First-principles data

Calculations on Al2TiO5 (Pnnm) (at 5 GPa) with DD-PBE0 yield a theoretical energy gap of 6.7 eV.